HSE06 hybrid DFT run on C dangling bond (backed by three Si, a C adatom over a second-layer C) with added F near the interface of nitrided SiO2 on the polar faces of 4H-SiC, nitrided SiO2/4H-SiC(0001) Si-face interface 1, 0.4 Å into the amorphous SiO2 (remark: one site in one model; a metastable level; a lower structure may be missing; this method missed its lab check) finished: Fermi level above the 4H-SiC VBM at which charge states +2 and +1 have equal formation energy = 1.09 eV